Simulation summary

Q: What does PBE give for HZO (HfZrO$_4$) [P$\bar{4}$m2]?
A: The lattice constant a is 3.608 Å, the lattice constant c is 5.260 Å, the density is 8.091 g/cm³ and the mean distance to the nearest neighbour is 2.073 Å.

Task: estimate the PBE result for MgNiO$_2$ [C2/m] (biaxially strained by +0.75% in the (001) plane) (remark: doubtful).
Answer: lattice constant a 15.61 Å, lattice constant b 3.016 Å, lattice constant c 5.126 Å, density 5.032 g/cm³, mean distance to the nearest neighbour 2.092 Å and shortest distance from Mg to its first shell of neighbours 2.079 Å

Q: What does PBE+D3(BJ) give for WMoSe4 [P-3m1]?
A: The lattice constant a is 3.279 Å, the lattice constant c is 25.51 Å, the density is 8.326 g/cm³ and the mean distance to the nearest neighbour is 2.532 Å.

Q: What does PBE give for LaNiIn$_3$ [Pm$\bar{3}$m]?
A: The lattice constant a is 7.032 Å.

Task: estimate the PBEsol result for Sr3ReH7 [P63/mmc] (+1.5% uniaxial strain along [0001]).
Answer: lattice constant a 5.409 Å, lattice constant c 13.09 Å, density 4.567 g/cm³, mean distance to the nearest neighbour 2.044 Å, shortest distance from H to its first shell of neighbours 1.794 Å and longest distance from H to its first shell of neighbours 2.438 Å

Measurements on unstrained Pr2O3 (D5_2 type, P-3m1) find a = 3.86, c = 6.01 Å. Measurements on unstrained Pr2O3 (trigonal, P-3m1) find a density of 6.88 g/cm³.
Task: estimate the PBE result for A-type praseodymium sesquioxide (-3% uniaxial strain parallel to [1$\bar{1}$00]).
Answer: lattice constant a 3.766 Å, lattice constant c 6.067 Å, density 7.178 g/cm³, mean distance to the nearest neighbour 2.341 Å, shortest distance from Pr to its first shell of neighbours 2.296 Å and longest distance from Pr to its first shell of neighbours 2.725 Å

Experimentally, unstrained Nb2O5 (phase not stated) has a density of 4.55 g/cm³.
Q: What does PBE give for Nb2O5 [Pbam] (+0.75% biaxial strain in the (001) plane)?
A: The lattice constant a is 5.782 Å, the lattice constant b is 12.23 Å, the lattice constant c is 3.597 Å, the density is 3.470 g/cm³, the mean distance to the nearest neighbour is 1.856 Å and the shortest distance from Nb to its first shell of neighbours is 1.800 Å.

Task: estimate the r2SCAN+rVV10 result for WMo$_3$Se$_8$ [Pmm2] (biaxially strained by +0.75% in the (010) plane).
Answer: lattice constant a 3.335 Å, lattice constant b 13.07 Å, lattice constant c 5.778 Å, density 7.277 g/cm³, mean distance to the nearest neighbour 2.536 Å and shortest distance from W to its first shell of neighbours 2.533 Å

Experiment gives GaSb (sphalerite, F-43m) a density of 5.66 g/cm³.
Task: estimate the r2SCAN result for gallium antimonide (GaSb) [I$\bar{4}$m2].
Answer: lattice constant a 5.465 Å, lattice constant c 3.135 Å, density 6.793 g/cm³, mean distance to the nearest neighbour 2.843 Å, shortest distance from Ga to its first shell of neighbours 2.843 Å and longest distance from Ga to its first shell of neighbours 3.135 Å

Q: What does PBE give for W$_5$GeSi$_9$ [Fmm2] (biaxially strained by -2% in the (001) plane)?
A: The lattice constant a is 4.495 Å, the lattice constant b is 22.47 Å, the lattice constant c is 7.969 Å, the density is 10.27 g/cm³, the mean distance to the nearest neighbour is 2.591 Å and the shortest distance from Si to its first shell of neighbours is 2.578 Å.

Q: What does r2SCAN give for tetragonal BaSrHf₂O₆ [P4/mmm, no. 123]?
A: The lattice constant a is 4.134 Å, the lattice constant c is 8.268 Å, the density is 7.965 g/cm³ and the mean distance to the nearest neighbour is 2.229 Å.

Task: estimate the PBE result for In2AlGaN4 [Pm].
Answer: lattice constant a 5.414 Å, lattice constant b 3.355 Å, lattice constant c 5.917 Å, density 5.908 g/cm³, mean distance to the nearest neighbour 1.982 Å and β of the conventional cell 90.23 °